Calculated properties

MgYPt4Al2 (space group R-3m) by BEEF-vdW -> density of states N(E) averaged over approximately EF ± 0.2 eV 0.426 states/eV per atom
CrB-type yttrium monosilicide by r2SCAN+D3(BJ)-ATM -> density of states N(E) averaged over approximately EF ± 0.2 eV 0.476 states/eV per atom, ⟨vF⟩ 4.648 10⁵ m/s
NbSn2 (space group I4/mcm), (101) surface, 8.6 Å film by DFT (r2SCAN) -> density of states N(E) averaged over approximately EF ± 0.2 eV 0.516 states/eV per atom
Au3Ag (space group I4/mmm), (100) surface, 6.1 Å film by WC -> density of states N(E) averaged over approximately EF ± 0.2 eV 0.268 states/eV per atom
V2Ti2CN3(11-20) slab (space group R-3m), 4.4 Å film by hybrid DFT (HSE06) -> density of states N(E) averaged over approximately EF ± 0.2 eV 0.310 states/eV per atom
MoTa6 (space group I4/mmm) by WC -> density of states N(E) averaged over approximately EF ± 0.2 eV 1.238 states/eV per atom
Pd2AsTe(11-20) slab (space group P-6m2), 9.9 Å film by DFT (PBEsol) (remark: doubtful) -> density of states N(E) averaged over approximately EF ± 0.2 eV 0.506 states/eV per atom
Zr3Ta2AlC2 (space group P3m1), (11-20) surface, 7.9 Å film by DFT (PBEsol) -> density of states N(E) averaged over approximately EF ± 0.2 eV 0.725 states/eV per atom
YSc2Ni3 (space group P4/mmm) by optPBE-vdW -> density of states N(E) averaged over approximately EF ± 0.2 eV 0.697 states/eV per atom
Ca2CuO3 (dicalcium cuprate) (space group Immm) by hybrid DFT (HSE06) -> density of states N(E) averaged over approximately EF ± 0.2 eV 0.087 states/eV per atom
CuCo(11-20) slab (space group R-3m), 7.4 Å film by TASK -> density of states N(E) averaged over approximately EF ± 0.2 eV 0.591 states/eV per atom, spin polarization ratio near the Fermi energy -47.25 %, maximum atom-resolved spin moment 2.082 μ_B
Al6Au2Pd(100) slab (space group Immm), 6.3 Å film by SG4 (remark: doubtful) -> density of states N(E) averaged over approximately EF ± 0.2 eV 0.347 states/eV per atom